r2SCAN+rVV10 predicts that non-crystalline (In2O3)0.361(Ga2O3)0.279(SnO2)0.361 (remark: a learned potential made the glass) has a volumetric mass density of 6.352 g/cm3, a tensile modulus of 117 GPa, a mean coordination of the cations of 5.39, a mean bond length of 2.060 Å and a per-atom formation energy of -1.85 eV/atom.
r2SCAN+rVV10 predicts that non-crystalline Si0.73Al0.27O0.856N0.673 (remark: a learned potential made the glass) has a volumetric mass density of 2.886 g/cm3, a tensile modulus of 163 GPa, a mean coordination of the cations of 4.03, a mean bond length of 1.726 Å and a per-atom formation energy of -2.10 eV/atom.
a learned potential gives non-crystalline Si0.84Sr0.16O1.271N0.38 a volumetric mass density of 2.848 g/cm3, an atom density of 71.89 atoms/nm³ and an average cation CN of 4.456.
r2SCAN+rVV10 gives non-crystalline Ge10As32S58 (remark: a learned potential made the glass) a volumetric mass density of 3.055 g/cm3, a tensile modulus of 15.3 GPa, a mean coordination of 2.52, a mean bond length of 2.285 Å and a per-atom formation energy of -0.132 eV/atom.
r2SCAN predicts that a-Co39Fe29Nb19Y13 (remark: a learned potential made the glass) has a volumetric mass density of 7.613 g/cm3, a mean coordination of 12.3, a mean bond length of 2.765 Å and a per-atom formation energy of 0.0991 eV/atom.
r2SCAN+rVV10 predicts that non-crystalline 45MgO·18.3Al2O3·36.7SiO2 (remark: a learned potential made the glass) has a volumetric mass density of 2.841 g/cm3, a tensile modulus of 108 GPa, a mean coordination of the cations of 4.40, a mean bond length of 1.842 Å and a per-atom formation energy of -3.06 eV/atom.
r2SCAN+rVV10 gives non-crystalline (TiO2)0.76(ZrO2)0.24 (remark: a learned potential made the glass) a volumetric mass density of 4.319 g/cm3, a tensile modulus of 118 GPa, a mean coordination of the cations of 5.92, a mean bond length of 1.996 Å and a per-atom formation energy of -3.38 eV/atom.
r2SCAN+rVV10 predicts that non-crystalline Al2O3 (remark: a learned potential made the glass) has a volumetric mass density of 3.172 g/cm3, a tensile modulus of 162 GPa, a mean coordination of the cations of 4.59, a mean bond length of 1.809 Å and a per-atom formation energy of -3.23 eV/atom.